r2SCAN+rVV10 run on tetragonal F1 Nb1 O3 Tl2 in I4mm, No. 107 finished: average Bader volume per Tl atom = 26.8 Å^3, average Bader volume per Nb atom = 9.0 Å^3, average Bader volume per O atom = 13.5 Å^3, average Bader volume per F atom = 12.7 Å^3
r²SCAN run on Pd8SbAs2 in C2/m finished: σ_abs/V for a small spherical nanoparticle in water at λ = 400–700 nm = 19 μm²/μm³, σ_abs/V for a small spherical nanoparticle in water at λ = 700–1350 nm = 5.0 μm²/μm³
r²SCAN run on triclinic C12H11BrN2O in P-1, No. 2 finished: r2SCAN band gap without spin-orbit coupling = 2.26 eV
r2SCAN+U run on monoclinic Ge1 Mo1 O5 Sr1 in C2/c, No. 15 finished: maximum local spin magnetic moment μ_spin within a sphere = 1.08 μ_B, relative energy of the lowest-lying non-altermagnetic spin structure (lowest altermagnet taken as zero) = -116 meV per magnetic atom
r²SCAN run on tetragonal O1 Sb2 Sr1 Ti2 in P4/mmm, No. 123 finished: fractional change in magnetic moment per fractional change in volume = 1.49, bulk modulus of elasticity = 68.1 GPa
r²SCAN run on orthorhombic Mo1 V1 Zr1 in Imma, No. 74 finished: width of the hyperbolic region = 0.00 eV, average interband ε₂ between 800 and 2500 nm = 48
HSE run on rhombohedral Ac3 Ce1 O8 Rb4 in R-3m, No. 166 finished: theoretical E_gap = 2.45 eV
r2SCAN+rVV10 run on monoclinic Br8 Cd3 Rb2 in C2/m, No. 12 finished: electron effective mass m_n* (density of states) = 0.39 mₑ, N_C (300 K) = 6e+18 cm^-3, CB1–CB2 separation = 0.98 eV, hole eff. mass = 6.7 mₑ, effective hole mass for density of states calculations = 11 mₑ, VB effective density of states at room temperature = 9.8e+20 cm^-3